{"formula": "monoclinic ZnIn2SiP4(010) surface", "sg": "Pc", "xc": "r2SCAN+rVV10", "ionization energy [eV]": 5.41}
{"formula": "trigonal Co5Si(10-10) surface", "sg": "P-3m1", "xc": "r²SCAN", "work function [eV]": 4.50}
{"formula": "orthorhombic Ta5Ga2Sn(110) surface", "sg": "Fmmm", "xc": "r²SCAN", "surface energy [J/m²]": 2.40}
{"formula": "trigonal Li2Rh3Sn(20-21) surface", "sg": "P-3m1", "xc": "r2SCAN+rVV10", "surface energy [J/m²]": 1.86}
{"formula": "PtGe2", "sg": "Fm-3m", "xc": "r²SCAN", "formation energy [eV per atom]": -0.27}
{"formula": "trigonal AlVO4(01-11) surface", "sg": "P3121", "xc": "r²SCAN", "surface energy [J/m²]": 0.98}
{"formula": "tetragonal VPt4", "sg": "I4/m", "xc": "PBEsol", "shear modulus [GPa]": 110, "Young's modulus [GPa]": 293}
{"formula": "triclinic W2Sb4O13", "sg": "P1", "xc": "r2SCAN+U", "volume [Å³ per atom]": 13.4}
{"formula": "orthorhombic SrBi2Ta2O9", "sg": "Cmc21", "experiment": "band gap = 3.94 eV (photoconductivity)", "xc": "HSE06", "calculated band gap [eV]": 3.78}
{"formula": "monoclinic Pb7PtAl16Se16S16", "sg": "C2", "xc": "HSEsol", "energy above competing phases [meV/atom]": 42}
{"formula": "trigonal IrCu(0001) surface", "sg": "P-3m1", "xc": "the study of adsorption in HSE06 (starting from r2SCAN's structures)", "remark": "on one of two sides that nearly tie", "adsorption energy of H by HSE06 [eV]": -0.22, "adsorption energy of CO by HSE06 [eV]": -0.64, "adsorption energy of H less that of CO by HSE06 [eV]": 0.42}
{"formula": "orthorhombic Na2FeO4", "sg": "Cmcm", "xc": "r2SCAN+U+rVV10", "density [g/cm³]": 3.00, "energy above competing phases [meV/atom]": 143}
{"formula": "Sr12GeAs3N4", "sg": "Pm", "case": "neutral N vacancy", "xc": "r²SCAN", "change of the net moment by a vacancy [μB]": -1.54}
{"formula": "Hf2TiW3", "sg": "P63/mmc", "xc": "r²SCAN", "shear modulus [GPa]": 59, "Young's modulus [GPa]": 162}
{"formula": "rhombohedral ordered Sr0.4Ca0.6F2", "sg": "R-3m", "xc": "r²SCAN", "density [g/cm³]": 3.71, "energy above competing phases [meV/atom]": 13, "cohesive energy [eV/atom]": 5.46}
{"formula": "tetragonal BaMoO4", "case": "hydrogen in an interstitial position (H_i)", "xc": "the study of a defect (r2SCAN, against HSE06's band edges)", "defect's formation energy in mid-gap, under the growth that favours it [eV]": 0.71}